First-principles data

HgTeCl (P-1); PET-OMAD-S+D3(BJ) (machine-learned potential); average volume per atom: 29 Å^3/atom
Sr3PdSn3Bi2 (P-62m), (10-10) facet, 21.2 Å slab; DFT-HSE06; density of electronic states g(E) within roughly 0.2 eV on either side of the Fermi level: 0.328 states/eV per atom
Ge7Si4C (Cm), neutral silicon-on-germanium antisite defect (Si_{Ge}) (site 4 of 7), pure-element reservoirs, 36-atom supercell; PET-MAD-S 1.6 (machine-learned potential); E_f: -0.3 eV
VMoIr6 (P-6m2), neutral iridium-site vacancy (v_{Ir}) (site 1 of 2), pure-element reservoirs, 24-atom supercell; DFT-r2SCAN; E_f: 2.7 eV
Zn8SeTe7 (P3m1), neutral H interstitial, 48-atom cell; DFT-r2SCAN; maximum host-atom displacement Δr_max: 0.977 angstrom
kesterite Cu2ZnGeS4 (I-4), Re substituting for Cu (site 1 of 2), 1 in 10; AM05 (remark: doubtful: it includes the strain energy of another functional's geometry); substitution energy: 3.3 eV
HfZr5Sn2Ge (Amm2); SevenNet-0 (machine-learned potential); average volume per atom: 22 Å^3/atom
Pt4Cu3Al (C2/m), (100) facet, 3.9 Å slab; EAM (force field); surface energy γ: 2.4 J/m²
CaH2 (Fm-3m); r²SCAN+rVV10; threshold energy for strong absorption (10 per micrometer): 3.841 eV; reflectance R at λ = 589 nm: 11.45 %; refractive index at 589 nm: 2.023; k at 589 nm: 0.000; refractive index at 193 nm: 1.692; k at 193 nm: 0.717
NaSrGaF6 (P312), neutral oxygen interstitial defect (O_{i}), periodic cell with 27 atoms; DFT-r2SCAN; calculated widest gap in the density of states around EF: 4.363 eV; calculated gap between the highest occupied and lowest unoccupied levels: 4.363 eV
Ba3W2O9 (R-3c), Rh substituting for W, 1 in 4; DFT-HSE06; calculated gap between the highest occupied and lowest unoccupied levels: 2.416 eV; total magnetic moment per cell: 3 μB; maximum local spin moment: 1.121 μB
AuAg4In, (100) slab, thickness t ≈ 13 Å (ordered-cell indices), Ni substitution at the outermost Ag sites; DFT-PBEsol; density of electronic states g(E) within roughly 0.2 eV on either side of the Fermi level: 0.457 states/eV per atom